DFT results

crystal, space group, system, method, result
ordered SrZr0.5Ti0.5O3, "I4/m, No. 87", at p = 6 GPa, DFT-PBE, lattice parameter a 5.607 Å; lattice constant c 8.080 Å; ρ 5.365 g/cm^3; ⟨d_NN⟩ 2.099 Å; shortest O nearest-neighbour distance 1.961 Å; longest O–X distance (X = first-shell neighbor) 2.072 Å
Zr2RuNiSi2, R-3m, -, PET-OMat-S (machine-learned potential), bulk elastic modulus 132 GPa